First-principles data

formula; symmetry; system; functional; remark; result
orthorhombic TiSi2; Cmcm; Ca diffusion by exchange with a vacancy, on the Si site, paired with a V_Si, axes a < c < b; DFT (r2SCAN); "not checked against measurements; activation energies built on it missed their lab check"; "activation energy for migration in the [100] direction 1.89 eV; upper bound on Em for in-plane migration in (010) 2.03 eV; upper-bound activation energy for migration in three dimensions 3.26 eV; peak energy of the highest impurity–vacancy exchange step, measured from the most strongly bound impurity–vacancy pair 1.89 eV"
cubic RhAl; Pm-3m; Ge diffusion by exchange with a vacancy, occupying the Rh lattice site, associated with a missing Rh atom; optB86b-vdW on r2SCAN geometries; "not checked against measurements; an upper bound; activation energies built on it missed their lab check"; "3D migration barrier 3.19 eV; peak energy of the highest impurity–vacancy exchange step, measured from the most strongly bound impurity–vacancy pair 0.97 eV"
diffusion of the interstitial B along the Σ11 (113)[1-10] symmetric tilt grain boundary in fluorite NiSi2; -; -; DFT (PBEsol); "not checked against measurements; a path might leave an antisite behind; some host atoms leave their sites in the lowest form"; "energy barrier to migration along [1-10] 1.27 eV; lowest activation energy for migration along the boundary minus that in the bulk 1.20 eV; migration barrier in the easiest direction minus the bulk's, plus the segregation energy -1.96 eV"
diffusion of the pair of substitutional Cu and a vacancy on Ni sites along the Σ7 (321)[-111] symmetric tilt grain boundary in CsCl-type NiAl; -; -; DFT (PBEsol); not checked against measurements; "energy barrier to migration along [-111] 2.08 eV; energy barrier to migration along [1-45] 2.11 eV; lowest activation energy for migration along the boundary minus that in the bulk -0.59 eV; migration barrier in the easiest direction minus the bulk's, plus the segregation energy -0.92 eV"
trigonal Ni2Al3; P-3m1; Ge diffusion by exchange with a vacancy, starting from Ge_Ni + V_Ni, lowest-energy pair with Ge moved to the Al site; optB86b-vdW on r2SCAN geometries; "not checked against measurements; an upper bound; activation energies built on it missed their lab check"; "in-plane migration barrier, (001) plane 2.68 eV; upper-bound activation energy for migration in three dimensions 2.88 eV; peak energy of the highest impurity–vacancy exchange step, measured from the most strongly bound impurity–vacancy pair 1.84 eV"
trigonal W2C; P-31m; Ta diffusion by exchange with a vacancy, occupying the W lattice site, associated with a missing W atom; optB86b-vdW on r2SCAN geometries; "not checked against measurements; activation energies built on it missed their lab check"; "activation energy for migration in the [001] direction 3.01 eV; upper-bound activation energy for migration in three dimensions 3.06 eV; peak energy of the highest impurity–vacancy exchange step, measured from the most strongly bound impurity–vacancy pair 2.53 eV"
diffusion of the O self-interstitial in bulk corundum Al2O3; -; q = 0 e; DFT (PBEsol); the same calculation in r2SCAN missed its lab check; Em 1.11 eV